Simulation summary

According to HSE12s, Br_Se (site 2 of 4) in rhombohedral ordered Cd₀.₃₇₅Zn₀.₆₂₅Se₀.₅Te₀.₅ (#160) (25% Br substitution) (remark: doubtful) has a total spin magnetic moment of the cell of 0.125 μB and a largest single-site spin moment (m_max) of 0.059 μB.

At the r²SCAN level, tetragonal Lu₂NBi (#129) shows a density of states within about 0.4 eV of the Fermi energy of 0.082 states/eV per atom.

At the r²SCAN+D3(BJ) level, orthorhombic intermetallic MgPd₆Zn₅ (#65) shows a density of states within about 0.4 eV of the Fermi energy of 0.246 states/eV per atom.

At the HSE level, Cu_Zn in tetragonal strontium zinc phosphide SrZn₂P₂ (#139) (substituted fraction x = 1/10) (remark: doubtful: it includes the strain energy of another functional's geometry) shows an energy of substitution of 0.67 eV.

At the SevenNet-0 (machine-learned potential) level, Hf_Ti (site 1 of 5) in trigonal intermetallic TiAl (#156) (substituted fraction x = 1/20) shows an energy of substitution of 0.27 eV.

At the GGA-PBEsol level, a (101̄0)-oriented surface of hexagonal intermetallic TiNi₂ (#194) (4.1 Å thin film) shows an E_vac − EF of 4.14 eV.

According to r²SCAN, Vac_Zn⁰ (4-fold site) in tetragonal intermetallic CaPd₂Zn₂ (#139) (30-atom host supercell, chemical potentials taken from the elemental phases) has an E_form of 1.16 eV.

At the GGA-PBEsol level, tetragonal strontium silver oxide SrAgO₂ (#123) (remark: doubtful: it relaxed to a cell whose proportions differ from the given one's by over 8%) shows a bulk modulus B of 106 GPa.

At the HISS level, the (010) surface of In3GaN2As2 (Cm) (3.8 Å film) shows a computed direct band gap of 2.914 eV.

At the GGA-PBEsol level, Si_As in tetragonal palladium copper arsenide Pd₇CuAs₂ (#139) (substituted fraction x = 1/6) (remark: doubtful: it relaxed to a cell whose proportions differ from the given one's by over 8%) shows an energy of substitution of -1.01 eV.

According to r²SCAN, tetragonal intermetallic ScZrPd₆ (#123) (remark: doubtful) has a density of states within about 0.4 eV of the Fermi energy of 0.287 states/eV per atom.

At the HSE level, a slab model of the (112̄0) surface of potassium copper telluride KCuTe (about 11 Å thick, orientation given in the ordered crystal's axes, with rubidium in place of the outermost potassium) shows a conduction band minimum below the vacuum level of 2.01 eV.

According to GGA-PBEsol, the (100) surface of Tl2HgSnTe4 (I-42m) (8.4 Å film) has a conduction band minimum below the vacuum level of 4.40 eV.

According to GGA-PBEsol, monoclinic Zn₃Si₂GeP₆ (#5) (remark: doubtful) has an average electronic part of the relative permittivity of 11.57 and a polarization-averaged long-wavelength refractive index of 3.402.

At the HSE12 level, a (101)-oriented surface of tetragonal intermetallic V₂Pt (#139) (12.9 Å thin film) (remark: doubtful: it includes the strain energy of another functional's geometry) shows a surface energy σ of 2.57 J/m2.

At the MACE-MPA-0 (machine-learned potential) level, a (112̄0)-oriented surface of WC-type HfS (11.7 Å thin film) shows a surface energy σ of 1.24 J/m2.

At the HSE06+D3 level, H2HgNCl (Pmma) shows an a-axis lattice constant of 6.790 Å, a b lattice parameter of 4.385 Å, a c of 5.079 Å, a mass per unit volume of 5.536 g/cm3, an average distance from each atom to its closest neighbor of 1.489 Å and an average distance from Cl to its 2 nearest neighbors of 2.287 Å. Experiment gives H2HgNCl (phase not stated) a density of 5.38 g/cm³ (298 K).

At the TM level, tetragonal silver zinc aluminum selenide AgZn₂AlSe₄ (#121) (remark: doubtful: it includes the strain energy of another functional's geometry) shows a ΔHf of -0.55 eV atom⁻¹.

At the HSE level, Mn_Ti in hexagonal intermetallic Ti₂PtCuAl₂ (#187) (substituted fraction x = 1/16) shows a largest single-site spin moment (m_max) of 4.316 μB.

At the HSE12s level, a (101)-oriented surface of tetragonal intermetallic Fe₂PtPdNi₂ (#123) (5.1 Å thin film) (remark: doubtful: it includes the strain energy of another functional's geometry) shows a surface energy σ of 1.59 J/m2.

According to PET-OMat-S (machine-learned potential), Hf5Zr7Fe2Ni2 (C2) has a bulk modulus B of 108 GPa.

According to r²SCAN, a (101)-oriented surface of tetragonal zirconium molybdenum germanide Zr₂MoGe₂ (#127) (9.9 Å thin film) has a surface energy σ of 2.23 J/m2.

According to N12, Vac_Au⁰ (next to 2 Ag and 10 Au) in trigonal intermetallic Au₇Ag₂ (#162) (Au-rich limit, 27-atom supercell) (remark: doubtful: it includes the strain energy of another functional's geometry) has an E_form of 0.95 eV.

At the HSE12 level, Vac_B⁰ (site 1 of 3) in hexagonal chromium boride CrB₂ (#194) (48-atom host supercell) shows a density of states within about 0.4 eV of the Fermi energy of 0.238 states/eV per atom.

According to HISS, the (110) surface of Co2Pt2Cu (Imm2) (4.3 Å film) (remark: doubtful: the run may have ended in a false, metastable or unconverged electronic or spin state) has an E_vac − EF of 5.08 eV.

According to r²SCAN+D3(BJ), triclinic cadmium tin oxide CdSnO₂ (#1) has an a-axis lattice constant of 5.516 Å, a b lattice parameter of 5.521 Å and a c of 7.841 Å.

At the rev-vdW-DF2 level, triclinic ordered TaGaOBr₀.₅Cl₃.₅ (#1) shows a ΔHf of -1.63 eV atom⁻¹.

According to r²SCAN, the (11-20) surface of MgCdSe2 (R-3m) (7.9 Å film) has an ionisation energy of 5.31 eV.

At the LAK level, a neutral F interstitial in Ga5AlAs3Sb3 (Cm) (36-atom cell, from the pure elements) (remark: doubtful: it includes the strain energy of another functional's geometry) shows an E_form of -2.62 eV.

According to BEEF-vdW, a (101)-oriented surface of tetragonal ordered SrMg₀.₈Zn₀.₂ (#123) (15.9 Å thin film) has a density of states within about 0.2 eV of the Fermi energy of 0.992 states/eV per atom.

At the PBEsol+DMFT level, a (110)-oriented surface of cubic rhodium zinc germanide Rh₂ZnGe (#225) (4.2 Å thin film) shows a largest local d moment surviving at long times in the paramagnet of 0.064 μB, a maximum instantaneous local moment of a d shell of 1.135 μB and a quasiparticle mass enhancement 1/Z of 1.131.

At the r²SCAN+rVV10 level, Zn_Ti in karrooite (Ti₂MgO₅) (#63) (substituted fraction x = 1/12) shows an energy of substitution of 9.53 eV.